Calculated properties

Q: What does r2SCAN meta-GGA give for Ba₅Si₂Te in I4/mcm?
A: The E_f is -0.8 eV/atom.